{"compound": "Mg4Zn3CdTe8", "space_group": "C2", "method": "HSE06", "density ρ [g/cm³]": 4.625, "average distance from each atom to its closest neighbor [Å]": 2.707, "unit cell dimension a [Å]": 8.991, "b [Å]": 12.67, "c [Å]": 8.996, "β (conventional cell) [°]": 89.98}
{"compound": "SrZn2AlSi", "space_group": "I4mm", "system": "neutral Sr vacancy, 25-atom cell", "method": "r2SCAN", "average outward displacement of the defect's nearest neighbors [Å]": -0.032, "maximum change in position of a host atom [Å]": 0.145}
{"compound": "Sb2Se2Te", "space_group": "R-3m", "method": "rVV10", "calculated energy of the lowest unoccupied state relative to the highest occupied state [eV]": 0.180}
{"compound": "VWRh6", "space_group": "P-6m2", "system": "substitutional Ti impurity at the vanadium site, 1 in 6", "method": "r2SCAN", "DOS within ~0.4 eV of E_F [states/eV per atom]": 0.665}
{"compound": "CdHgZn2S4", "space_group": "P-42m", "system": "Ag substituting for Zn, 1 in 8", "method": "LDA", "substitution energy [eV]": 2.05}
{"compound": "Y2Ag2Mg3", "space_group": "C2/m", "method": "HSE06", "DOS within ~0.4 eV of E_F [states/eV per atom]": 0.531}
{"compound": "LaYRuPd", "space_group": "F-43m", "system": "(110) facet, 9.9 Å film", "method": "MACE-MPA-0 (machine-learned potential)", "surface energy [J/m²]": 0.83}
{"compound": "Zr6NbRh5", "space_group": "Immm", "system": "(001) surface, 6.9 Å film", "method": "PBEsol", "DOS within ~0.2 eV of E_F [states/eV per atom]": 0.945}